First-principles data

bare rutile TiO2(110), ordered monolayer of the thiol C4H10S (R-SH → RS* + H*, R = butyl, H* on a surface anion), grafting density 3.49 molecules/nm², 2 per simulation cell by r2SCAN+rVV10 on rev-vdW-DF2 geometries (remark: not checked against measurements; sensitive to the slab's thickness; protons moved, so the layer isn't quite the equation's product) → monolayer formation energy per molecule from the uncoated substrate and the vapor (negative values favorable) -1.28 eV